Calculated properties

r2SCAN run on 4H-silicon carbide [P6_3mc, #186], Ga(Si)-P(C) pair, 4H polytype, charge 0, Cs symmetry, atom: the defect's P, with 3 Si and 1 Ga as neighbours finished: on-site force constant (stiffest axis, with all other atoms held) = 28.1 eV/Å², on-site force constant (middle axis, with all other atoms held) = 27.3 eV/Å², on-site force constant (softest axis, with all other atoms held) = 24.8 eV/Å²